DFT results

Crystal & Method & Remark & Adatom adsorption energy E$_{ads}$ (gas-phase atom as zero, negative if bound) [eV] \\
\hline
single Nb adatom on monolayer h-BN & r2SCAN+rVV10 & this method missed its lab check on metal adatoms & -0.928 \\